{"compound": "AcNiGe2", "space_group": "Pmmn", "method": "r2SCAN", "ρ [g/cm^3]": 8.60, "energy above the lowest-energy combination of other phases [meV atom⁻¹]": 30, "energy of cohesion [eV atom⁻¹]": 4.68, "electronic DOS g(EF) [per eV per atom]": 0.47}
{"compound": "20 µm thick 2H-C with a doping concentration of 2×10¹⁵ cm⁻³", "method": "Quantum ESPRESSO (PBE)", "remark": "an upper limit", "log₁₀ tunnelling current density at breakdown [A/cm²]": -20}
{"compound": "Ca3Mg4Si4", "space_group": "Immm, No. 71", "method": "PBEsol", "magnetization M [Bohr magnetons per atom]": 0.00}
{"compound": "NaCaPtSn", "space_group": "F-43m", "method": "r2SCAN", "V/N [Å^3/atom]": 20.8}
{"compound": "tin-doped Al16Ga30In2N48 subjected to +0.6% strain", "method": "VASP (PBEsol, Makov-Payne)", "depth of the (+/−) charge transition level [eV]": -0.692, "U (correlation energy) [eV]": 1.46, "photoionisation energy [eV]": 0.305}
{"compound": "rhombohedral CsGeCl3", "system": "gap: HSE06, wavelength: 589, thickness: 500", "method": "r2SCAN+rVV10", "computed Kane parameter Ep for the transition across the lowest direct bandgap [eV]": 5.56}
{"compound": "V9Pt", "space_group": "P4/m", "method": "PBE", "ΔHf [eV atom⁻¹]": -0.19}
{"compound": "methoxysilane MeOSiMe(t-Bu)2 at 375 °C", "method": "B3LYP-D3(BJ) energies with OrbMol vibrations in transition-state theory and a hole-coating simulation", "log10 of the fractional coverage of the slower surface": -4.52}